PBEsol predicts that Si diffusion along the Σ17 (530)[001] symmetric tilt grain boundary in bcc Mo (remark: the same calculation in r2SCAN missed its lab check) has a substitutional Si energy relative to the most stable Si site there of 0.00 eV, an energy of the Si–vacancy pair on the Mo lattice sites above the Si ground-state configuration there of 1.10 eV and an interstitial or interstitialcy Si defect energy, with the most stable Si state there as zero of 0.29 eV.